Computed values

Crystal  System  Theory  Remark  Result
a-SiO2 with a free-OH surface coverage of 1.4 groups/nm²  etch step (*O)2Si(OH)2 + H2O(g) → (*O)Si(OH)3 + *OH (H2O breaking the Si-O back bond; once the site has reacted with 1 H2O), initial coordination shell of the reacting Si: 4 O at 1.61, 1.62, 1.63 and 1.63 Å, scissile bond 1.63 Å, supercell area 1.45 nm²  RPBE//r2SCAN+rVV10  not checked against measurements; one patch of a glass that a learned potential made; one site of one small amorphous model; the surface is metastable, as it has a lower form  adsorption energy of the pre-reaction complex (negative if exothermic) -0.16 eV; ΔE (separated reactants → product) 0.21 eV; reaction energy E_rxn of product formation at the best site located, referenced to infinitely separated reactants -0.39 eV
Ga dangling bond back-bonded to three N atoms near the Al2O3/Al0.25Ga0.75N(0001) interface  0.9 Å into the Al0.25Ga0.75N from interface 1, the Ga face, (0001), of Al0.25Ga0.75N against Al2O3, total charge 0, reaction: among the atoms of Ga-F + H2O, a step that breaks Ga-F, O-Al, Al-F and O-H and forms O-H, Al-O and Al-F  RPBE  one path at one site in one model; a more direct path may be much lower; not checked against measurements  energy of the activated complex (ref. charge-neutral passivated site alone and free H2O) 2.20 eV